At the r2SCAN level, an O atom (bonded to 3 Ga; 3.63 Å from the defect) at interstitial H (charge -1; as a hydroxyl; nearest metals Ga at 2.5 Å, Ga at 2.5 Å, Ga at 2.8 Å, Ga at 2.9 Å and Ga at 3.1 Å) in glassy Ga2O3 (remark: such values missed their lab check; a learned potential made the glass; metals trap two of the electrons) shows a ¹⁷O quadrupole coupling constant (C_Q) of 5.60 MHz and a quadrupolar asymmetry of 0.09.